Simulation summary

Compound  Space group  Case  Method  Remark  Result
Mg2ZnSeS2  Cmc21, no. 36  nitrogen incorporated on the sulfur sublattice (N_S)  HSE06  -  (0/3+) thermodynamic transition level above the valence band edge 0.38 eV; (0/3+) thermodynamic transition level below the conduction band edge 3.43 eV; acceptor ionization energy (-/0) 0.71 eV; (-/0) thermodynamic transition level below the conduction band edge 3.10 eV
Ta2O5  Cm  interstitial Li, in the growth that favours it most  r²SCAN with HSE06 band edges  further charges may be stable  formation energy for EF in the middle of the band gap -0.29 eV